Task: estimate the WC result for AuRbICl in No. 160.
Answer: mean electron effective mass 0.62 m_e

Q: What does mBJ give for Hg$_5$S$_2$Se$_3$ in No. 44 (remark: doubtful: the gap is so narrow that the bands may be inverted)?
A: The mean electron effective mass is 0.03 m_e.

Task: estimate the r²SCAN result for hafnium germanate in No. 141.
Answer: mean electron effective mass 0.47 m_e

Task: estimate the r2SCAN+D3(BJ)-ATM result for SrBaSeSO$_8$ in No. 156.
Answer: mean electron effective mass 0.68 m_e